Computed values

compound  system  theory  remark  quadrupole coupling C_Q of ¹¹⁵In [MHz]  field-gradient asymmetry η
amorphous ternary oxide containing indium and gallium in a mole ratio of 2 to 1  In atom (neighbours O at 2.09, 2.14, 2.17, 2.20 and 2.36 Å; H at 1.95 Å; nearest metal Ga at 3.06 Å; 1.95 Å from the defect) at an O vacancy holding one H (charge +1; as H on metal; the missing O was bonded to 4 In; nearest metals In at 2.2 Å, In at 2.2 Å, In at 2.5 Å, In at 2.6 Å and Ga at 3.6 Å)  LAK on r2SCAN geometries  such values missed their lab check, which had only other elements; a learned potential made the glass  88  0.50
amorphous mixed oxide of indium, gallium and zinc in the atomic proportions 3:2:1  In atom (bonded to 6 O; 3.61 Å from the defect) at an O vacancy (charge +2; the missing O was bonded to 2 In, 1 Ga and 1 Zn; nearest metals In at 2.3 Å, In at 2.3 Å, Ga at 2.3 Å, Zn at 2.4 Å and Ga at 3.6 Å)  r2SCAN meta-GGA  such values missed their lab check, which had only other elements; a learned potential made the glass; includes a lasting rearrangement of the glass  217  0.62